ωB97X-D3(BJ) predicts that gaseous InCl3(OMe2) (name: trichloro(dimethyl ether)indium) has a largest Cl-In-O angle of 99 degrees.
ωB97X-D3(BJ) predicts that gaseous InCl3(OH2)⁺ (doublet, cation of: aquatrichloroindium) has a largest Cl-In-O angle of 102 degrees.